DFT results

| formula | symmetry | method | result |
|---|---|---|---|
| Cu2In2Te3S | C2 | HSE06 | density 5.729 g/cm³; mean distance to the nearest neighbour 2.485 Å; lattice constant a 13.54 Å; lattice constant b 6.067 Å; lattice constant c 6.073 Å; β of the conventional cell 116.3 ° |
| triclinic CsRbHg3Sn2S8 | P1 | r2SCAN | density 4.856 g/cm³; mean distance to the nearest neighbour 2.549 Å; lattice constant a 6.830 Å; lattice constant b 8.012 Å; lattice constant c 9.285 Å; mean distance from Cs to its 9 nearest neighbours 3.808 Å |
| triclinic IrPtPd4Ge8 | P-1 | r2SCAN | density 9.746 g/cm³; mean distance to the nearest neighbour 2.503 Å; lattice constant a 6.370 Å; lattice constant b 6.801 Å; lattice constant c 6.848 Å; mean distance from Pt to its 6 nearest neighbours 2.532 Å |
| triclinic Y2CBrCl | P1 | HSE06+D3 | density 4.388 g/cm³; mean distance to the nearest neighbour 2.634 Å; lattice constant a 6.433 Å; lattice constant b 6.434 Å; lattice constant c 9.888 Å; mean distance from Br to its 3 nearest neighbours 2.889 Å |
| MnFePt2Ni8 | C2/m | r2SCAN | density 11.38 g/cm³; mean distance to the nearest neighbour 2.495 Å; lattice constant a 7.272 Å; lattice constant b 7.297 Å; lattice constant c 5.639 Å; β of the conventional cell 108.8 ° |
| Rb4K4Ag4As3P | Cm | HSE06 | density 3.888 g/cm³; mean distance to the nearest neighbour 2.986 Å; lattice constant a 12.79 Å; lattice constant b 12.31 Å; lattice constant c 7.987 Å; β of the conventional cell 126.4 ° |
| trigonal Sr3Fe2PbO9 | P-3m1 | r2SCAN | density 6.420 g/cm³; mean distance to the nearest neighbour 2.089 Å; lattice constant a 5.594 Å; lattice constant c 6.926 Å; mean distance from Sr to its 12 nearest neighbours 2.809 Å |
| cubic Nb6InGa | Pm-3 | r2SCAN | density 8.599 g/cm³; mean distance to the nearest neighbour 2.631 Å; lattice constant a 5.233 Å; mean distance from In to its 12 nearest neighbours 2.944 Å; mean distance from Ga to its 12 nearest neighbours 2.907 Å |